First-principles data

| Formula | Symmetry | Theory | Remark | Result | lab value |
|---|---|---|---|---|---|
| As1 Ga1 Se2 Te1 | R3m, No. 160 | rev-vdW-DF2 | - | formation energy -0.2 eV per atom | - |
| Mg1 W2 | Fd3̄m, No. 227 | DFT (LDA) | - | volume 17 Å³/atom | - |
| InGa3Al2N6 | P-4m2 | PBE+D3 | - | calculated direct band gap 1.490 eV | - |
| MoNiSi | F-43m | DFT (PBE) | - | single-crystal elastic constant C12 153.3 GPa; single-crystal elastic constant C44 46.26 GPa; maximum local spin moment 1.112 μB; Hill-averaged Poisson ratio 0.389; longitudinal wave speed cL in a polycrystal 5.836 km s⁻¹; polycrystalline shear wave velocity 2.483 km s⁻¹ | - |
| Ga3 O6 Sc1 | P3̄m1, No. 164 | MACE-MPA-0 (machine-learned potential) | - | single-crystal elastic constant C44 97.40 GPa; Hill-averaged Poisson ratio 0.310; longitudinal wave speed cL in a polycrystal 7.202 km s⁻¹; polycrystalline shear wave velocity 3.779 km s⁻¹; Debye temperature from elastic wave velocities 565.9 K | - |
| pyrite-type ruthenium(IV) sulfide | Pa3̄, No. 205 | DFT (PBEsol) | without LO-TO splitting | maximum zone-center phonon frequency (no LO-TO splitting) 439 1/cm | - |
| In2 N1 Sb1 | Pmn2₁, No. 31 | PET-MAD-S 1.6 (machine-learned potential) | - | volume 23 Å³/atom | - |
| MnFe2O4 | Fd-3m | DFT (PBEsol) | - | formation energy -1.3 eV per atom | formation enthalpy -1228.8 kJ/mol (cubic, 298 K) |